Computed values

Within DFT (PBEsol), Pb2Sn2Zn2Ba3 in Cm, monoclinic is found to have a mean density of states in a window of roughly ±0.4 eV centred on EF of 0.352 states/eV per atom and an enthalpy of mixing ΔH_mix from the C2/m end members Ba3Zn2Sn4 and Ba3Zn2Pb4 of 6.052 meV atom⁻¹.

Ga4Al4N7As in Cm was studied in MS-B86bl, where its mean density of states in a window of roughly ±0.4 eV centred on EF equals 0.035 states/eV per atom.

Within r2SCAN meta-GGA, a sodium dopant on a strontium site in TaSrBa2O6 in P21/c, monoclinic (1/4 substitution) is found to have a mean density of states in a window of roughly ±0.4 eV centred on EF of 0.987 states/eV per atom.

Within DFT (PBEsol), CoFeCrYC in Pmmm, orthorhombic is found to have a mean density of states in a window of roughly ±0.4 eV centred on EF of 1.001 states/eV per atom, a spin polarization around the Fermi energy of -8.92 %, a maximum local spin moment of 1.346 Bohr magnetons and an enthalpy of mixing ΔH_mix from the P4/mmm end members YFe2CoC and YCr2CoC of 2.805 meV atom⁻¹.

A neutral Ga vacancy (site 3 of 3) in Mg6Ga5Al in Immm (36-atom cell) was studied in rMS-RPBEl, where its mean density of states in a window of roughly ±0.4 eV centred on EF equals 0.365 states/eV per atom.

A neutral vacancy on the fluorine sublattice (site 4 of 6) in AuSb2F12 in P-1, triclinic (30-atom simulation cell) was studied in HSE06+D3(BJ) (remark: doubtful: the average over energy may be far from the value at the Fermi level itself, and can even change the other way), where its mean density of states in a window of roughly ±0.4 eV centred on EF equals 0.179 states/eV per atom.

Within OFR2, TiTaRu2Al4 in P4mm is found to have a mean density of states in a window of roughly ±0.4 eV centred on EF of 0.618 states/eV per atom.

A cadmium dopant on a manganese site in theta-manganese mononitride in I4/mmm, tetragonal (1/16 substitution) was studied in HSE06 hybrid DFT, where its mean density of states in a window of roughly ±0.4 eV centred on EF equals 0.194 states/eV per atom, its spin polarization around the Fermi energy equals 12.34 %, its net spin magnetic moment per cell equals 5.05 Bohr magnetons and its maximum local spin moment equals 3.776 Bohr magnetons.

A tin dopant on a germanium site in zinc germanium diarsenide in P-4m2, tetragonal (1/8 substitution) was studied in DFT (PBEsol), where its mean density of states in a window of roughly ±0.4 eV centred on EF equals 0.076 states/eV per atom.

A phosphorus dopant on a tellurium site (site 3 of 3) in Zr5Te6 in P-3m1, trigonal (1/18 substitution) was studied in HISS, where its mean density of states in a window of roughly ±0.4 eV centred on EF equals 0.350 states/eV per atom.

A lead dopant on a germanium site in Ti2Hf3Ge3 in P63/mcm, hexagonal (1/12 substitution) was studied in r2SCAN meta-GGA, where its mean density of states in a window of roughly ±0.4 eV centred on EF equals 0.533 states/eV per atom.

Within TASK, a neutral indium antisite on the platinum site in InPt4Ba in F-43m, cubic (24-atom simulation cell) is found to have a mean density of states in a window of roughly ±0.4 eV centred on EF of 0.279 states/eV per atom.

Within DFT (PBEsol), Ti5C4N in Immm is found to have a mean density of states in a window of roughly ±0.4 eV centred on EF of 0.209 states/eV per atom.

Cr2Ti in Fd-3m, cubic was studied in AM05, where its mean density of states in a window of roughly ±0.4 eV centred on EF equals 0.646 states/eV per atom.

Within rMS-RPBEl, a neutral molybdenum antisite on the tantalum site (site 2 of 2) in Mo3Ta4 in R-3m, rhombohedral (28-atom simulation cell) is found to have a mean density of states in a window of roughly ±0.4 eV centred on EF of 0.727 states/eV per atom.

Within SOGGA11, MoWZr2S8 in Pm, monoclinic is found to have a mean density of states in a window of roughly ±0.4 eV centred on EF of 0.539 states/eV per atom.